First-principles data

Calculations on Ba2Se2O7 (P2_1/m) with r2SCANh yield a computed direct gap E_g^dir of 5.52 eV, a density of 4.93 g/cm3 and an energy relative to competing phases of 19 meV/atom.